Simulation summary

scalar-relativistic r²SCAN gives an isolated neutral Fe–Ge atom pair (lowest electronic state found, positive if the Ge end is positive) a dipole moment at R = 1.2 Å of 0.99 D, a dipole moment at R = 1.3 Å of 0.43 D, a dipole moment at R = 1.4 Å of -0.19 D, a dipole moment at R = 1.5 Å of -0.77 D, a dipole moment at R = 1.6 Å of -1.22 D and a dipole moment at R = 1.8 Å of -1.28 D.
r2SCAN gives an In atom (neighbours O at 1.99, 2.06, 2.10 and 2.24 Å; nearest metal Ga at 3.15 Å; 2.25 Å from the defect) at an O vacancy (charge +1; the missing O was bonded to 1 In, 1 Ga and 1 Zn; nearest metals Ga at 1.8 Å, In at 2.3 Å, Zn at 2.6 Å, Ga at 3.4 Å and Zn at 3.5 Å) in a-InGaZnO (In:Ga:Zn = 2:1:1) (remark: not checked against measurements; a learned potential made the glass; it may ionize in a larger cell; this method's Ga and In couplings were 30 to 70% too small in two measured radicals; the isotropic part lacks core polarization; this form is never the stable one in HSE06) a ¹¹⁵In isotropic hyperfine coupling constant of 480 MHz, a principal value of A(¹¹⁵In) with the smallest magnitude of 455 MHz, a ¹¹⁵In HFCC (intermediate-magnitude principal component) of 458 MHz and a largest-magnitude principal value of the ¹¹⁵In hyperfine tensor of 526 MHz.
rev-vdW-DF2 predicts that CHOH(ads) on Pt(111) has a minimum adsorbate–surface C–Pt distance of 2.07 angstrom, a carbon–hydrogen bond length in the adsorbate of 1.10 angstrom, a carbon–oxygen bond length in the adsorbate of 1.34 angstrom and an oxygen–hydrogen bond length in the adsorbate of 0.99 angstrom.
LAK on r²SCAN geometries gives a Zn atom (bonded to 4 O; 3.28 Å from the defect) at interstitial H (charge -1; as H on metal; nearest metals Ga at 1.5 Å, Ga at 2.0 Å, Ga at 3.2 Å, Zn at 3.3 Å and Ga at 3.6 Å) in amorphous Ga-Zn-O with Ga:Zn = 5:1 (remark: such values missed their lab check; a learned potential made the glass; usually not the lowest form at this charge; includes a lasting rearrangement of the glass) a C_Q(⁶⁷Zn) of -13.9 MHz.
r²SCAN+rVV10 predicts that a surface Si atom (bonded to 3 Si, and to Cl of the adsorbate; 1.8 Å below the adsorbate-free surface's top heavy atom) beside reacted Cl2 (split into Cl (on Si) and Cl (with no bond to the surface)) on Si(100)-2×1 surface saturated with H–Si–Si–NH₂ dimers, all oriented the same way within a row (coverage 0.85 per nm²) (remark: other products may be lower) has a minimum Si–Si bond length of 2.34 angstrom, a max. Si-Si bond distance of 2.44 angstrom and a surface–adsorbate Si–Cl bond length of 2.12 angstrom.
HSE06 + Boltzmann transport with a constant relaxation time predicts that RuHfSi (Ima2, #46) (r2SCAN structure, axes c < a < b) (remark: the same calculation in r2SCAN missed its lab check on Hall coefficients for a constant mean free path; so anisotropic that a polycrystal's value can lie far from the mean) has a normal Hall coefficient at 295 K (low field along a, negative for n-type conduction) of 1.61 ×10⁻¹⁰ m³/C, an ordinary low-field Hall coefficient RH for B ∥ b at 295 K (negative for electrons) of 9.80 ×10⁻¹⁰ m³/C, a low-field ordinary Hall coefficient RH at 295 K for B ∥ c of -5.17 ×10⁻¹⁰ m³/C and a direction-averaged initial slope dρ_H/dB of the ordinary Hall resistivity at 295 K (negative if electron-like) of 2.08 ×10⁻¹⁰ m³/C.
r²SCAN+rVV10 predicts that the reaction Ti-O + NH3 → Ti-NH2 + H-O of one molecule with one Ti-O bond in amorphous TiO2 (at one 1.79 Å bond picked for a low product, with the attacked Ti bonded to 5 O, and the leaving O to 2 Ti at an angle of 138° to the bond, in the product) (remark: a learned potential made the glass; other bonds change too; the attacked bond doesn't fully break) has a d(Ti–O) between the attacked and leaving atoms of 1.97 angstrom, a distance between the attacked Ti and the N of the molecule of 1.97 angstrom, a d(N_molecule–H_transferred) of 3.44 angstrom and a distance of the transferred hydrogen atom from the leaving oxygen atom of 0.99 angstrom.
r²SCAN-D4//ωB97X-D3(BJ) gives the dissociation of gaseous AuS into Au and S atoms (remark: not checked against measurements; includes a large, rough spin-orbit shift) a bond dissociation energy D_0 of 3.04 eV.
r²SCAN+rVV10 gives a pseudomorphic Zn film on Os(0001) (1 monolayer) a work function of 4.73 eV, a shortest interfacial bond length to substrate Os of 2.70 angstrom, a first-layer Bader charge per atom of 0.14 e and an abs(ms) per atom in the topmost layer, Hirshfeld partitioning of 0.00 Bohr magnetons.
HSE06 on r²SCAN geometries gives an O atom (bonded to 3 Ga; 3.45 Å from the defect) at an O vacancy (charge +2; the missing O was bonded to 2 Ga and 1 Zn; nearest metals Zn at 2.1 Å, Ga at 2.7 Å, Ga at 2.9 Å, Ga at 3.3 Å and Ga at 3.3 Å) in a-InGaZnO (In:Ga:Zn = 1:2:1) (remark: such values missed their lab check; a learned potential made the glass; includes a lasting rearrangement of the glass) an oxygen-17 quadrupolar coupling C_Q of 5.74 MHz.
RPBE on rescaled rev-vdW-DF2 geometries predicts that one Mn atom in Mo(110) (substitutional site, top surface layer) (remark: the same calculation in rev-vdW-DF2 missed its lab check on pure metals) has a substitutional incorporation energy of an isolated Mn atom, with the displaced Mo placed in solid Mo of -3.30 eV and an energy change on moving the impurity to this site from an equivalent site 4.4 Å below the surface of -0.50 eV.
CCSD(T)//ωB97X-D3(BJ) predicts that gaseous TiCl3(NHMe) (name: trichloro(methylamido)titanium) (remark: not checked against measurements; the ion is at best metastable) has an adiabatic ionisation energy of 9.27 eV.
LDA on r²SCAN geometries predicts that the antiphase boundary on (112) in RuGa (Pm-3m) (with a shift of 1/2[11-1], after sliding sideways from the ideal structure) (remark: the same calculation in r2SCAN missed its lab check) has a fault energy per unit area of 624 mJ/m².
harmonic transition-state theory on r²SCAN+rVV10//rev-vdW-DF2 gives the reaction SiHI2* → SiI2* + H* on Si-terminated C49-TiSi2(021) (axes a < c < b) (remark: the same calculation in rev-vdW-DF2 missed its lab check on barriers; the surface itself rearranges; a lower path, on which other bonds change too, may exist) a base-10 logarithm of the forward reaction rate constant in s⁻¹ at 200 °C of 7.5, a base-10 logarithm of the forward reaction rate constant in s⁻¹ at 300 °C of 8.4 and a base-10 logarithm of the forward reaction rate constant in s⁻¹ at 400 °C of 9.1.
r2SCAN predicts that Si_Ga at the (111) intrinsic stacking fault in GaSb (gallium(III) antimonide) (F-43m, #216) (charge +1) (remark: not checked against measurements) has a dopant segregation energy at the site closest to the fault plane, taken from the side of the polar fault with the lower dopant energy, negative values meaning segregation is favored of -0.007 eV.
PBEsol gives wurtzite GaN with compensating vacancies on 4.17% of the cation sites and compensating vacancies on 4.17% of the N sites (stress-free, Ga46N46 cell) an ε11^S (static, ⊥ c) of 10.38 and a static dielectric constant along c at fixed strain of 12.67.